Q: What does DFT-HSE06 give for AuIn5S8 in F-43m?
A: The calculated minimum direct band gap is 0.71 eV, the calculated band-gap energy (incl. SOC) is 0.55 eV and the calculated spin-orbit-corrected direct band-gap energy is 0.68 eV.

Q: What does DFT-r2SCAN give for KRu(SO4)2 in C2/m?
A: The calculated minimum direct band gap is 0.78 eV.